clean W(110), ordered monolayer of the alkyne C8H6 (R-C≡CH → RCC* + ½ H2, R = phenyl), 4.04 molecules per square nanometre, with 2 in the computational cell; rev-vdW-DF2; mean number of bonds to the surface: 6 per molecule; mean bond length from the molecule's C to the surface's W: 2.23 Å
clean Ta(110), ordered monolayer of the thiol C6H6S (R-SH → RS* + ½ H2, R = phenyl), 3.72 molecules per square nanometre, with 2 in the computational cell; rev-vdW-DF2 (remark: a packing with broken molecules is lower, so the layer may not last); mean number of bonds to the surface: 6.5 per molecule; mean bond length from the molecule's C to the surface's Ta: 2.45 Å; mean bond length from the molecule's S to the surface's Ta: 2.65 Å
WO3(001) (monoclinic, clean surface), ordered monolayer of the thiol C2H6S (R-SH → RS* + H*, R = ethyl, H* on a surface anion), 3.69 molecules per square nanometre, with 2 in the computational cell; rev-vdW-DF2 (remark: protons moved, so the layer isn't quite the equation's product); mean number of bonds to the surface: 1 per molecule; mean bond length from the molecule's S to the surface's W: 2.83 Å
clean Cu(111), ordered monolayer of C6H6O (R-OH → RO* + ½ H2, R = phenyl), 5.21 molecules per square nanometre, with 2 in the computational cell; rev-vdW-DF2; mean number of bonds to the surface: 3 per molecule; mean bond length from the molecule's O to the surface's Cu: 2.07 Å
bare Au(111), ordered monolayer of the thiol C12H10S (R-SH → RS* + ½ H2, R = biphenyl-4-yl), 4.58 molecules per nm², 2 per cell; rev-vdW-DF2 (remark: without the metal adatoms that real thiolates bind; without the herringbone reconstruction); mean number of bonds to the surface: 2.5 per molecule; mean bond length from the molecule's S to the surface's Au: 2.60 Å
clean Ni(111), ordered monolayer of the thiol C2H6S (R-SH → RS* + ½ H2, R = ethyl), 4.81 molecules per square nanometre, with 1 in the computational cell; rev-vdW-DF2; mean number of bonds to the surface: 3 per molecule; mean bond length from the molecule's S to the surface's Ni: 2.19 Å
Si(111):H (1 H per topmost Si), ordered monolayer of the alkyne C8H6 (Si-H* + R-C≡CH → Si-CH=CHR*, R = phenyl), 5.21 molecules per square nanometre, with 2 in the computational cell; rev-vdW-DF2; mean number of bonds to the surface: 1 per molecule; mean bond length from the molecule's C to the surface's Si: 1.87 Å
bare Mo(110), ordered monolayer of the phosphonic acid C6H7O3P (R-PO(OH)2 → RPO3H* + ½ H2, R = phenyl), 3.58 molecules per nm², 1 per cell; rev-vdW-DF2; mean number of bonds to the surface: 3 per molecule; mean bond length from the molecule's O to the surface's Mo: 2.28 Å
pristine (101) face of TiO2 in the anatase structure, ordered monolayer of the carboxylic acid C3H6O2 (R-COOH → RCOO* + H*, R = ethyl, H* on a surface anion), 2.58 molecules per square nanometre, with 1 in the computational cell; rev-vdW-DF2; mean number of bonds to the surface: 2 per molecule; mean bond length from the molecule's O to the surface's Ti: 2.07 Å
bare Ru(0001), ordered monolayer of the thiol C7H8S (R-SH → RS* + ½ H2, R = benzyl), 3.97 molecules per nm², 2 per cell; rev-vdW-DF2; mean number of bonds to the surface: 3 per molecule; mean bond length from the molecule's S to the surface's Ru: 2.33 Å